r2SCAN+rVV10 gives huntite-type YGa3(BO3)4 (space group R32) an E_f of -2.64 eV per atom.

DFT (r2SCAN) gives YCu4Si2 (space group P42/mnm, No. 136) an E_f of -0.40 eV per atom.

r2SCAN+rVV10 gives ScInSn (space group Cmcm, No. 63) an E_f of -0.51 eV per atom.

DFT (r2SCAN) predicts that Zr5ZnSn3 (space group P63/mcm, No. 193) has an E_f of -0.64 eV per atom.